Q: What does r2SCAN give for AuNiPdTi [I-4m2]?
A: The density of states N(E) averaged over approximately E_F ± 0.2 eV is 0.379 states/eV per atom and the average electron speed at the Fermi level is 4.663 10⁵ m/s.